Crystal & Space group & Case & Method & Remark & Result \\
\hline
α-Al$_{2}$O$_{3}$ & R$\bar{3}$c & iron at the aluminum position & r2SCAN with HSE06 band edges & less sure for a partly filled d or f shell; the host's gap may be too narrow; this method missed its lab check & (+2/+1) level relative to the valence band maximum 1.19 eV; (+2/+1) level's depth below the conduction band minimum 6.92 eV; (+1/0) level relative to the valence band maximum 1.88 eV; (+1/0) level's depth below the conduction band minimum 6.23 eV; (0/-1) level relative to the valence band maximum 4.58 eV; (0/-1) level's depth below the conduction band minimum 3.53 eV \\
A-type La$_{2}$O$_{3}$ & - & lanthanum vacancy, overall spin moment 1 μB when the defect charge is 0, 0 μB when it is -1, metastable arrangement when it is 0 & HISS + one-dimensional multiphonon theory with HSE06 coupling & the same atoms are lower as another defect; the host also self-traps holes; from an extrapolated curve; other routes probably dominate; near or past the s-wave limit, so it only shows fast capture; such values missed their lab check badly, and real capture can be far faster & direct multiphonon-emission cross section for valence-band hole capture at 300 K, q = -1 2.9e-14 cm² \\
H-transfer step from adsorbed CH$_{3}$NHCCH$_{2}$ to the Ni(111) surface, CH$_{3}$NHCCH$_{2}$* → CH$_{2}$CNHCH$_{2}$* + H* & - & - & rev-vdW-DF2 & this method missed its lab check & forward activation barrier from the adsorbed reactant 0.84 eV \\
ZrO$_{2}$ (Pca2₁) doped with Ti at 6.25% of the cation sublattice & - & (111) thin film under -1% epitaxial strain, equal biaxial, one Zr$_{30}$Ti$_{2}$O$_{64}$ SQS supercell, single-domain, Cartesian 1 along the longest lattice vector of the polar cell, 3 along +P with fluorite as the zero of polarization & DFT (LDA) & not checked against measurements & elastic tensor component C$_{11}$ 416 GPa; elastic tensor component C$_{22}$ 394 GPa; elastic tensor component C$_{33}$ 366 GPa; elastic tensor component C$_{23}$ 132 GPa; elastic tensor component C$_{13}$ 131 GPa; elastic tensor component C$_{12}$ 174 GPa \\
Si-I & - & substitutional zinc atom next to oxygen in an interstitial position, ground-state structure at each charge state q & DFT-r2SCAN & - & (0/-1) level relative to the valence band maximum 0.60 eV; pressure dependence of the (0/-1) level above E$_{V}$, d(E$_{T}$ − E$_{V}$)/dP 38 meV/GPa; pressure coefficient of E$_{C}$ − ε(0/-1) -55 meV/GPa \\
pristine Ru(0001) & - & reaction [C4H11O3P]* + Ru(tmm)(CO)3 → [C4H11O3P]Ru(tmm)(CO)2* + CO (Ru(tmm)(CO)3 = tricarbonyl(trimethylenemethane)ruthenium) at a full inhibitor layer of butylphosphonic acid (bound by BuPO3H2 → PC4H10O3* + ½ H2; 5.7 per nm²), less one molecule per cell,, at a gas pressure of 10 Pa, in a 1.57 nm² simulation cell & transition-state theory on rev-vdW-DF2//r2SCAN+rVV10 & not checked against measurements; from a constrained structure, not a true saddle; the reference layer relaxed to a lower form; with estimated vibrations & lg(k/s⁻¹) for the reaction starting from the adsorbed state, 250 °C -27.1 \\
nitrogen interstitial at the Σ5 (310)[001] symmetric tilt GB in RuAl (CsCl structure type) & - & site of lowest segregation energy, one solute atom per 0.84 nm² & DFT-r2SCAN & - & minimum N-Al distance from the solute 1.80 Å; minimum N-Ru distance from the solute 2.11 Å; QTAIM charge of the N solute -2.10 e; Voronoi atomic volume of segregated N 9.7 Å³ \\
pristine Cu(111) & - & RuO4 adsorbed on a full inhibitor layer of HCOOH (bound by HCOOH → CHO2* + ½ H2; 6.7 per nm²), 1.48 nm² surface unit cell & rev-vdW-DF2//r2SCAN+rVV10 & not checked against measurements; the inhibitors move aside, over an unknown barrier & adsorption energy for molecular (undissociated) adsorption, negative if favorable -0.90 eV \\
the aqueous half-reaction [Cu(H2O)6]³⁺ + e⁻ ⇌ [Cu(H2O)6]²⁺ & - & - & r2SCAN-D4/SMD//B3LYP-D4 with no outer waters and a literature proton hydration energy & the same calculation in ωB97M-V/SMD missed its lab check; the method's mean absolute error on like measurements is 0.26 V & standard reduction potential E° versus the standard hydrogen electrode 2.65 V \\
gas-phase reaction Mo(MeCp)(CO)2(NO) + SiH(NH2)3 → MoH(CO)2(NO) + Si(NH2)3(cyclo[C(CH3)CHCHCHCH]) & - & second reactant: a molecular model of a hydride on nitride; surface modeled: silicon nitride & ωB97X-D3(BJ) & - & length of the newly formed Mo–H bond in the first product 1.79 Å; first-product Mayer bond order for the newly created Mo–H bond 0.90; Hirshfeld charge of Mo in the first product 0.47 e; interatomic distance R(Si-C) of the newly created bond in the second product 1.92 Å; BO_Mayer(Si–C) of the new bond in product 2 0.86; Hirshfeld (stockholder) charge on the second product's Si atom 0.45 e \\
isolated slab with 8 metal-atom layers built from bulk P21/c HfO$_{2}$ in the (011) orientation & - & H$_{2}$O adsorbed on both faces, 2 per 37 Å² on each & r2SCAN+rVV10 & this method missed its lab check & surface formation energy (mean of both faces, relative to the crystal and free H2O at 0 K) 0.28 J m-2; adsorption energy per H$_{2}$O relative to the bare film (negative if favorable) -1.983 eV \\
barium-doped ZrO$_{2}$, antipolar orthorhombic phase (Pbca), 3.12% of cation sites doped, 1.56% of oxygen sites vacant as compensation & - & in-plane cell vectors of the polar phase's (111) plane scaled by +2% biaxial strain, own orientation of lowest energy, one special quasi-random Zr$_{31}$BaO$_{63}$ cell & r2SCAN+rVV10 & not checked against measurements & relative energy (polar Pca2_1 film = 0) -1.1 meV per formula unit \\